Q: What does PBE give for orthorhombic Sc2InAl2N5 (space group Imm2) (Imm2 order with 68% unlike pairs) (remark: doubtful: it includes the strain energy of another functional's geometry)?
A: The E_rel (reference: Imm2 ordering, 37% unlike pairs) is 33.94 meV/atom.